First-principles data

r²SCAN with HSE06 band edges predicts that the point defect Pd_C in 3C-silicon carbide (remark: such peaks were too low in GaN) has an emission peak if radiative (hole capture at charge +1) of 1.16 eV.
r²SCAN with HSE06 band edges + a polaron self-interaction correction gives the point defect Siᵢ in B-niobium pentoxide (remark: a lower state may be missing; such peaks were too low in GaN) an emission peak if radiative (hole capture at charge +3) of 2.23 eV.
r²SCAN with HSE06 band edges gives B on O's site in cubic Y2O3 (space group Ia-3) (remark: an unsure finite-size correction; a charge may not be stable; such peaks were too low in GaN) an emission peak if radiative (electron capture at charge +4) of 1.56 eV.
r²SCAN with HSE06 band edges gives the point defect Bᵢ in t-zirconia (remark: a lower state may be missing; such peaks were too low in GaN) an emission peak if radiative (hole capture at charge -1) of 3.61 eV.
r²SCAN with HSE06 band edges gives the point defect Fe_Ge in GeSi₃ (space group P-4m2) (alloy with an ordered atomic arrangement) (remark: such peaks were too low in GaN; this method missed its lab check on levels) an emission peak if radiative (hole capture at charge -1) of 0.55 eV.
r²SCAN with HSE06 band edges predicts that Se on Si's site in β-MoSi2 (space group P6222) (remark: an unsure finite-size correction; a charge may not be stable; such peaks were too low in GaN; this method missed its lab check on levels) has an emission peak if radiative (electron capture at charge +2) of 0.21 eV.
r²SCAN with HSE06 band edges predicts that the point defect Coᵢ in magnesium oxide (space group Fm-3m) (remark: a lower state may be missing; such peaks were too low in GaN) has an emission peak if radiative (electron capture at charge +2) of 2.31 eV.
r²SCAN with HSE06 band edges gives the point defect Fe_In in wurtzite indium nitride (remark: an unsure finite-size correction; such peaks were too low in GaN; this method missed its lab check on levels) an emission peak if radiative (hole capture at charge 0) of 0.33 eV.
r²SCAN+rVV10 with HSE06 band edges gives the point defect F_Sb in zinc-blende aluminum antimonide (remark: such peaks were too low in GaN) an emission peak if radiative (hole capture at charge -2) of 0.83 eV.
r²SCAN with HSE06 band edges gives the point defect O_Ge in zinc-blende GeSi (remark: a less sure level; such peaks were too low in GaN) an emission peak if radiative (hole capture at charge -1) of 0.52 eV.
r²SCAN with HSE06 band edges gives the point defect W_Al in CuAu-ordered GaAlAs₂ (space group P-4m2) (alloy with an ordered atomic arrangement) (remark: such peaks were too low in GaN) an emission peak if radiative (hole capture at charge 0) of 1.03 eV.
r²SCAN with HSE06 band edges predicts that P on Hf's site in monoclinic HfO2 (space group P21/c) (remark: such peaks were too low in GaN; this method missed its lab check on levels) has an emission peak if radiative (electron capture at charge 0) of 1.58 eV.